Computed values

tetragonal manganese ruthenium germanide MnRu4Ge3 [I4/mmm] by PBEsol -> near-Fermi-level density of states (DOS, window half-width ≈ 0.4 eV) 0.470 states/eV per atom, VRH shear modulus G 94.89 GPa, Hill-averaged Young's modulus 251.9 GPa, max. atomic spin moment ms 3.042 Bohr magnetons, Poisson's ratio (Voigt–Reuss–Hill average) 0.327, longitudinal sound velocity vl (polycrystalline) 5.909 km/s
hexagonal titanium zirconium bismuth phosphide Ti3ZrBi2P2 [P-6m2], pressurized to 2.5 GPa by PBEsol -> near-Fermi-level density of states (DOS, window half-width ≈ 0.4 eV) 0.503 states/eV per atom